Calculated properties

Task: estimate the rev-vdW-DF2 result for B in a subsurface interstitial site below the Si-terminated (021) surface of C49-TiSi2 (axes a < c < b, 1.2 B atoms/nm², most stable site up to 2.37 Å deep) (remark: the real surface would probably be partly covered by its own adatoms; metastable, as a structure with a displaced host atom lies lower).
Answer: largest displacement of a host atom 0.55 Å and strain energy of the host lattice 1.01 eV

Task: estimate the rev-vdW-DF2 result for the transition state for O diffusion into Ti(0001) (θ_O = 1.9 atoms/nm², between the lowest energy minima in the depth ranges 0–2.15 Å and 2.15–4.3 Å) (remark: magnetic, but relaxed without spin).
Answer: largest displacement of a host atom 0.54 Å and strain energy of the host lattice 1.00 eV

Q: What does rev-vdW-DF2 give for Si-terminated PtSi(011) with subsurface interstitial F (lattice setting b < a < c, 1.3 × 10¹⁴ F atoms/cm², most stable site at depth ≤ 2.37 Å)?
A: The largest displacement of a host atom is 1.01 Å and the strain energy of the host lattice is 1.17 eV.

Q: What does rev-vdW-DF2 give for the transition state for diffusion of B into the Ni-terminated δ-Ni2Si(100) surface (cell axes b < a < c, 1.9 B per nm², linking the favoured site ≤ 2.15 Å deep and the favoured site 2.15–4.3 Å deep) (remark: a whole plane shifted sideways, so it may depend on the slab's size)?
A: The largest displacement of a host atom is 1.14 Å and the strain energy of the host lattice is 1.68 eV.